Within r2SCAN+rVV10, In_Ge in ordered GeSe0.25S0.75 (P-1) (ordered alloy, Wyckoff position 2i, coordinated by 3 S at an average distance of 2.44 Å) (remark: this charge state isn't settled) is found to have a net atomic charge of In from Bader analysis, defect charge state +1 of 1.19 e. Within r2SCAN+rVV10, a top In atom (originally bonded to 6 F) carrying 1 en (en = ethylenediamine) on InF3(01-12) (1.17 nm² cell) is found to have a QTAIM charge of the In atom of 2.15 e, a total ligand charge from Bader analysis of 0.36 e, an outward shift of the In atom of -0.01 Å, a smallest bond length linking the indium atom to the surface of 2.04 Å and a CN of In to the surface (remaining bonds, excluding ligands) of 5.